Crystal  Space group  Functional  Result
Al3 Ir2 Ni1 Ti3  P-62m  r²SCAN  absorption of a small sphere in water (400 to 700 nm) 11 μm²/μm³; absorption of a small sphere in water (700 to 1350 nm) 2.8 μm²/μm³
Ni15 O28  P1  r²SCAN  Curie Weiss temperature -242 K